Computed values

formula & space group & case & observed & functional & result \\
\hline
V$_{3}$S$_{2}$Te$_{4}$ & P3m1 & without spin polarization & - & rev-vdW-DF2 & lattice parameter a 3.415 angstrom; lattice constant c 19.88 angstrom; density 6.016 g/cm³; mean nearest-neighbor separation 2.584 angstrom \\
Pt$_{5}$AgP & P4/mmm & - & - & PBEsol & volume 15.2 A^3/atom \\
CrPt$_{2}$Al & P4/mmm & - & - & LDA & net magnetic moment μ 0.00 μB per atom \\
SnInBiTe$_{4}$ & - & two-dimensional crystal, +3% uniaxial strain along the shortest lattice vector & - & GW (G₀W₀@PBE) & calculated VBM–CBM gap 0.54 eV \\
CdClI & C2/m & - & - & PBEsol+D3(BJ) & electron effective mass m* 0.25 mₑ \\
Ta$_{2}$O$_{5}$ & C2/m & pressure: 12 GPa & Ta2O5 (phase not stated) at ambient pressure: refractive index = 2.28 (at 400 nm) & PBEsol & photon energy at which the absorption coefficient reaches 10 μm⁻¹ 3.291 eV; refractive index at a wavelength of 589 nm 2.572; extinction coefficient at 589 nm 0.010; refractive index at a wavelength of 193 nm 2.004 \\
TiAlV$_{2}$Pd$_{12}$ & I4/mmm & - & - & PBEsol & electronic density of states near the Fermi level (within about 0.4 eV) 0.703 states/eV per atom; maximum site-projected spin moment 0.910 Bohr magnetons \\
SiH$_{4}$ & I$\bar{4}$3m & - & - & PET-OMat-S+D3(BJ) (machine-learned potential) & volume 12.5 A^3/atom \\
Mg$_{2}$CoAl & P6$_{3}$/mmc & fixed Mg$_{2}$PtAl cell & - & HSE06 & electronic density of states near the Fermi level (within about 0.2 eV) 0.584 states/eV per atom; Hill shear modulus 24.70 GPa; polycrystalline Young's modulus (Hill) 64.51 GPa; c$_{11}$ 95.09 GPa; c$_{12}$ 51.27 GPa; c$_{13}$ 41.25 GPa \\
TiNi$_{2}$Zn & P4/mmm & - & - & PBEsol & volume 12.3 A^3/atom \\
Y2Sb & P4/nmm & - & - & PBEsol & bulk elastic modulus 67 GPa \\
L12 TiPd$_{3}$ & - & -2% isotropic strain within the (111) plane & - & HSEsol & calculated VBM–CBM gap 0.00 eV \\